O2 on the (0001) surface of ruthenium precovered with 4.9 C2H5 species per nm², 1.02 nm² surface supercell / RPBE//rev-vdW-DF2 (remark: the same calculation in rev-vdW-DF2 missed its lab check on clean surfaces; an adsorbed state may be short-lived; the layer has a lower arrangement that the search missed; the search may have missed a lower arrangement of the layer) / adsorption energy (negative if bound): -0.06 eV
AlH2(Me-amd) on RuAl(110) terminated by both Al and Ru, Me-amd: N,N'-dimethylacetamidinate / rev-vdW-DF2 (remark: this method missed its lab check) / adsorption energy (negative if bound): -3.94 eV / formation energy (against Al(s), CH4(g), NH3(g) and H2(g)): 0.16 eV
RuCp2 adsorbate on the bare Pd(111) surface, intact molecule, surface coverage 0.95 nm^-2 / r2SCAN+rVV10 (remark: this method missed its lab check; partly dissociated, with a bond stretched by over 18%) / adsorption energy (negative if bound): -1.74 eV
Al(CH3)3 on the (110) surface of molybdenum precovered with 2.9 (CH3)3CN species per nm², 1.75 nm² surface supercell / r2SCAN+rVV10//rev-vdW-DF2 (remark: the same calculation in rev-vdW-DF2 missed its lab check on clean surfaces; an adsorbed state may be short-lived) / adsorption energy (negative if bound): -1.05 eV
BF3 on a fluorinated rutile SnO2(110) slab with 4.7 terminal and 4.7 bridging F per square nanometre, intact molecule, surface coverage 0.78 nm^-2 / ωB97M-V//r2SCAN+rVV10 (remark: not checked against measurements; depends on the slab's thickness) / adsorption energy (negative if bound): -0.41 eV
Ni(CH2CHCH2)2 adsorbed on Ni-terminated δ-Ni2Si(100) (axes b < a < c) precovered with 2.9 CH2CHCH2 per nm², 1.05 nm² surface supercell / r2SCAN+rVV10//rev-vdW-DF2 (remark: the same calculation in rev-vdW-DF2 missed its lab check on clean surfaces) / adsorption energy (negative if bound): -1.01 eV / change in adsorption energy from the clean surface (positive if weaker): 2.35 eV
atomic N adsorbed on Cu(100), with half a layer of Cl in fourfold hollows (c(2×2)), adsorbate surface density 0.99 × 10¹⁸ m⁻² / r2SCAN+rVV10 (remark: not checked against measurements) / adsorption energy (negative if bound): -2.95 eV / adsorption energy (against half a free N2 molecule): 1.84 eV
W(NtBu)2(NMe2)2 adsorbed on Si(100)-(2×1), with one F on each dimer atom, intact molecule, surface coverage 0.42 nm^-2 / HSE06-D3//r2SCAN+rVV10 (remark: not checked against measurements; at best metastable, as a reacted form is lower in r2SCAN+rVV10) / adsorption energy (negative if bound): -1.00 eV